Calculated properties

B1 zinc oxide, (110) facet, 12.1 Å film by PBEsol+D3(BJ) -> E$_{vac}$ − E$_{CBM}$ 4.78 eV [measured: ZnO (P63mc): electron affinity = 4.5 eV]
Ga$_2$TeS, free-standing 2D crystal by HSE06@PBE -> E$_{vac}$ − E$_{CBM}$ 3.83 eV
TiO$_2$ (titanium dioxide) [Pnma, no. 62], (001) facet, 18.0 Å film by PBEsol -> E$_{vac}$ − E$_{CBM}$ 3.97 eV [measured: TiO2 (rutile, P42/mnm): electron affinity = 3.9 eV (approximate)]
Ca$_2$SrF$_6$ [P$\bar{3}$m1, no. 164], (10$\bar{1}$0) facet, 10.2 Å film by PBEsol -> E$_{vac}$ − E$_{CBM}$ 1.34 eV
As$_2$Se$_3$ (arsenic triselenide), neutral Se vacancy ($\mathrm{V_{Se}}$) (site 2 of 3) in a sheet, 30-atom cell by PBE -> E$_{vac}$ − E$_{CBM}$ 4.47 eV
Mo$_2$Se$_3$Te [Pmc2$_1$, no. 26], free-standing 2D crystal, 2 layers by HSE06@PBE (remark: doubtful) -> E$_{vac}$ − E$_{CBM}$ 3.28 eV
SnZnI$_6$, free-standing 2D crystal by rSCAN -> E$_{vac}$ − E$_{CBM}$ 5.27 eV
KC [Immm, no. 71], (100) facet, 7.0 Å film by PBE+D3 -> E$_{vac}$ − E$_{CBM}$ 0.92 eV
BN (boron nitride) [F$\bar{4}$3m, no. 216], (110) facet, 7.7 Å film by PW91 -> E$_{vac}$ − E$_{CBM}$ 4.16 eV [measured: BN (cubic, F-43m): electron affinity = -0.3 eV]
hexagonal cadmium selenide, (11$\bar{2}$0) facet, 6.4 Å film by HSE06@PBE -> E$_{vac}$ − E$_{CBM}$ 3.82 eV [measured: CdSe (hexagonal, P63mc): electron affinity = 4.95 eV]
beta-silicon nitride, (0001) facet, 7.3 Å film by r2SCAN -> E$_{vac}$ − E$_{CBM}$ 3.65 eV [measured: Si3N4 (amorphous): electron affinity = 2 eV]
B$_4$N$_3$P [R$\bar{3}$m, no. 166], free-standing 2D crystal, 3 layers by r²SCAN+D3(BJ) (remark: doubtful) -> E$_{vac}$ − E$_{CBM}$ 2.82 eV